DFT results

Co1 Ru1 Ta1 (P6₃/mmc), pressurized to 3 GPa by HSE06 => lowest zone-center optical phonon frequency (negative if imaginary) 98.88 cm-1
MgY2Ni (Cmmm) by r2SCAN => density of states within about 0.4 eV of the Fermi energy 0.710 states/eV per atom, highest phonon frequency at q = 0 for the cell used in the calculation 220.0 cm-1
Au4 In1 Pd1 (C2/m) by r2SCAN+SOC => density of states within about 0.2 eV of the Fermi energy 0.311 states/eV per atom
Cs4AuHCl2 (P2/m), +0.5% uniaxial strain along [010] by PBEsol => lowest zone-center optical phonon frequency (negative if imaginary) 24.16 cm-1
ordered Na₁.₅Li₀.₅SrO₂ (Cm), biaxially strained by -1% in the (100) plane by r2SCAN+D3(BJ)-ATM => average high-frequency dielectric constant 3.111, directionally averaged long-wavelength refractive index 1.764
LaAuZnGa2 (I-4m2), on the lattice of LaCuZnGa2 by OFR2 => density of states within about 0.2 eV of the Fermi energy 0.342 states/eV per atom
Al3 Cu2 Ru1 (P4/mmm) by PBEsol => heat of formation -0.42 eV per atom
Pd2CuSn (P4/mmm) by PBEsol => density of states within about 0.2 eV of the Fermi energy 0.380 states/eV per atom, Fermi-surface average of vF 6.982 10⁵ m/s, Drude ħω_p (rms average over x, y and z) 6.305 eV, free-carrier plasma energy in the ab plane 5.486 eV, ωp ∥ c 7.686 eV, mean ρ0 × λ over crystal directions 10.32 10⁻¹⁶ Ω m²